## BH₃* → BH₂* + H* on Rh(100)
harmonic transition-state theory on r²SCAN+rVV10//rev-vdW-DF2 results
remark: the same calculation in rev-vdW-DF2 missed its lab check on barriers
log10 of the forward rate constant in s⁻¹ at 200 °C: 13.0
log10 of the forward rate constant in s⁻¹ at 300 °C: 13.1
log10 of the forward rate constant in s⁻¹ at 400 °C: 13.1
base-10 logarithm of the per-site reverse rate constant in s⁻¹ at 300 °C and unit coverages: 7.4
log10 of the reactive sticking coefficient at 300 °C: 0.0

## monoclinic hafnium oxide (space group P2₁/c), lutetium substitutional on hafnium, charge -1
r²SCAN results
remark: such values missed their lab check, which had only other elements; the frozen core may make Hf's shifts 10 to 20% too large
Hf 4f binding energy shift relative to defect-free bulk in the initial-state approximation (single atom 3.3 Å from the defect centre): -0.30 eV
initial-state Hf 4f core-level binding energy shift relative to the pristine crystal, averaged over 2 atoms at 3.4 Å from the defect center (lower value of 2 inequivalent site types at that distance): -0.28 eV
mean Hf 4f BE shift vs. defect-free bulk in the initial-state approximation (3 atoms 3.4 Å from the defect centre, higher-valued of 2 groups at this distance): -0.21 eV
Hf 4f binding energy shift relative to defect-free bulk in the initial-state approximation (single atom 3.5 Å from the defect centre): -0.21 eV

## In–N bond cleavage in InCl₂(H₂O)-NHIn(OH)₂(H₂O) (a cluster model of InN) by H₃PO₄ in aqueous solution, 3 further explicit waters, etchant at 1 mol/L, a path on which the metal first binds the new group
r²SCAN-D4/SMD//B3LYP-D4 results
remark: this method missed its lab check; the change with temperature is unreliable; the metal has fewer neighbors than in many solids, so may react far more easily than its film; the metal may hold too few waters; ωB97M-V's barriers on metals are below measured ones; forms with a further bridge, which can be much lower, were left out
log10 of the per-bond transition state theory rate in s⁻¹ at 80 °C in 1 M etchant: 2.7
log10 of the per-bond transition state theory rate in s⁻¹ at 160 °C in 1 M etchant: 4.6

## rhombohedral bismuth selenide, scandium substitutional on bismuth
DD-RSH-CAM results
remark: this method missed its lab check
only stable charge state: 0.00 e

## monoclinic zirconia (space group P2₁/c), scandium-yttrium pair (Sc(Zr)–Y(Zr)), charge -1, spin 1/2, about C1 symmetry, nucleus: Zr with 7 O at 2.06 to 2.29 Å, 4.88 Å from the atom with the most spin
DD-PBE0 on HSE06 geometries results
remark: this charge is never the stable one; the isotropic part lacks core polarization
anisotropic component (A∥ − A_iso)/2 of the ⁹¹Zr hyperfine tensor: -0.49 MHz

## (La,Sc):ZrO₂, tetragonal P42/nmc, 3.12% La plus 3.12% Sc cation-site substitution with compensating vacancies on 1.56% of O sites, stress-free, one quasi-random Zr30LaScO63 cell
r²SCAN+rVV10 results
ECN(La): 7.7
average first-shell bond length of La: 2.434 Å
ECN(Zr): 6.7
average first-shell bond length of Zr: 2.154 Å
ECN(Sc): 6.1
average first-shell bond length of Sc: 2.142 Å

## the reaction SiCl2F2* → SiCl2F* + F* on Si/Ti-terminated Ti5Si3(0001)
rev-vdW-DF2 results
remark: the program warned about an electronic state; the barrier may be too low, as DFT didn't follow the whole path; it probably has a faster way to split
r(F···Si) of the scissile bond in the transition structure: 2.29 Å
TS imaginary mode frequency with a frozen slab (absolute value): 97 cm^-1
q_Bader(ads) at the TS: -1.33 e
ZPVE correction to the forward barrier height: -0.02 eV

## gas-phase dissociation Ru(CO)2(tBu-dad)⁻ → Ru(CO)(tBu-dad)⁻ + CO, tBu-dad: 1,4-di-tert-butyl-1,4-diazabutadiene
ωB97M-V//ωB97X-D3(BJ) results
remark: not checked against measurements
dissociation energy at 0 K: 2.55 eV